First-principles data

We ran HISS on a regular Si–Si linkage near the (001) Si/SiO2 interface (model #3) (1.6 Å into the Si from interface 1, total charge 0, reaction: Si-Si + H2O → Si-OH + H-Si) (remark: one path at one site in one model; may include a change elsewhere in the stack; not checked against measurements) and found that its energy of the initial state relative to the neutral site alone and H2O in the gas is 0.16 eV, its energy of the transition state relative to the neutral site alone and H2O in the gas is 3.28 eV and its energy of the final state relative to the neutral site alone and H2O in the gas is -0.21 eV.